Simulation summary

Formula	Space group	Theory	Remark	Direct absorption onset at α = 1 μm⁻¹ [eV]	Calculated blueshift of the absorption onset from the bandgap [eV]	Direct absorption onset at α = 10 μm⁻¹ [eV]	α_dir(589 nm) [per μm]	Ideal solar conversion efficiency of a 0.5 micron thick PV cell without phonon-assisted absorption [%]
C9H12CuN4O4	P-1	r²SCAN+rVV10 shifted to the HSE06 gap	-	3.95	0.00	3.95	0.00	0.0
Nd2SiO4Se	Pbcm, orthorhombic	r²SCAN shifted to the HSE06 gap	4f levels left out	3.74	0.11	3.90	0.00	0.5
C12H14AgF6N6Sb	C2/c, monoclinic	r²SCAN+rVV10 shifted to the HSE06 gap	-	3.13	0.02	3.41	0.00	3.2
BaYSi4N7	P63mc	r²SCAN shifted to the HSE06 gap	-	4.69	0.48	5.25	0.00	0.0
NpUCsO6	Imma, orthorhombic	r²SCAN shifted to the HSE06 gap	-	3.00	0.12	3.59	0.00	3.3
Y2SrK7B15O30	R32, rhombohedral	r²SCAN shifted to the HSE06 gap	-	6.90	0.68	8.01	0.00	0.0
ZnBe2H6	Ibam, orthorhombic	r²SCAN shifted to the HSE06 gap	-	6.27	0.28	6.81	0.00	0.0
Mn3FeCl8	C2/m	r²SCAN+U+rVV10 shifted to the HSE06 gap	-	5.07	1.44	5.93	0.00	0.0
FeH3C4PO4	Cc, monoclinic	r²SCAN+rVV10 shifted to the HSE06 gap	-	4.87	0.05	5.14	0.00	0.0
CsCeCl5	C2/c	r²SCAN+rVV10 shifted to the HSE06 gap	-	3.00	0.08	3.25	0.00	4.6
MnBaP2O7	P-1, triclinic	r²SCAN+U shifted to the HSE06 gap	-	6.24	0.64	7.61	0.00	0.0
MgAl2TiO6	R3	r²SCAN shifted to the HSE06 gap	-	5.31	0.07	5.41	0.00	0.0
ordered K0.625Na0.375Br	R-3m, rhombohedral	r²SCAN+rVV10 shifted to the HSE06 gap	-	5.52	0.01	6.26	0.00	0.0
C8H14N2O5	Cc, monoclinic	r²SCAN+rVV10 shifted to the HSE06 gap	-	5.88	0.08	7.17	0.00	0.0
TcFr2F7	C2/c, monoclinic	r²SCAN shifted to the HSE06 gap	-	6.03	2.16	6.44	0.00	0.0
NiMgP2O7	P-1, triclinic	r²SCAN+U shifted to the HSE06 gap	-	5.46	0.34	6.63	0.00	0.0
BaMn2P4O14	P-1, triclinic	r²SCAN+U shifted to the HSE06 gap	-	3.34	0.21	4.16	0.00	1.8
AgCs3S2	R-3c, rhombohedral	r²SCAN+rVV10 shifted to the HSE06 gap	-	3.78	0.67	4.06	0.00	0.6
PbSr4Cl10	I4/m, tetragonal	r²SCAN shifted to the HSE06 gap + spin-orbit coupling	-	4.88	0.16	4.88	0.00	0.0
HfDyF7	P21, monoclinic	r²SCAN shifted to the HSE06 gap	4f levels left out	9.52	0.32	9.65	0.00	0.0
ZnK2GeS4	I-4, tetragonal	r²SCAN+rVV10 shifted to the HSE06 gap	-	3.71	0.08	4.24	0.00	0.5
C22H40N2O4	P-1	r²SCAN+rVV10 shifted to the HSE06 gap	-	4.79	0.01	5.60	0.00	0.0
Li2CoMnP2O8	P21/m, monoclinic	r²SCAN+U shifted to the HSE06 gap	-	4.49	0.09	7.41	0.00	0.0
NiSnF6	R-3	r²SCAN+U shifted to the HSE06 gap	-	6.06	0.64	7.10	0.00	0.0
MnGeF6	R-3, rhombohedral	r²SCAN+U shifted to the HSE06 gap	-	5.89	0.68	6.72	0.00	0.0
C12H12Cl4Cu2N6	C2/c	r²SCAN+rVV10 shifted to the HSE06 gap	-	2.91	0.04	3.53	0.00	3.9
MoBiO4F	C2/m, monoclinic	r²SCAN shifted to the HSE06 gap	-	4.75	0.15	4.94	0.00	0.0
Rb2NaUCl6	P21/c	r²SCAN+U shifted to the HSE06 gap	-	3.20	0.04	3.35	0.00	2.2
CrTl2LiCl6	P-3m1, trigonal	r²SCAN+U+rVV10 shifted to the HSE06 gap	-	3.98	0.12	4.51	0.00	0.1
Na2MoF5	C2/c	r²SCAN+U shifted to the HSE06 gap	-	4.70	0.72	7.99	0.00	0.0
Mg2ZnTeO6	R3	r²SCAN shifted to the HSE06 gap	-	4.59	0.42	5.24	0.00	0.0
ScAg2LuO4	P-3m1, trigonal	r²SCAN shifted to the HSE06 gap	-	4.65	1.11	4.71	0.00	0.0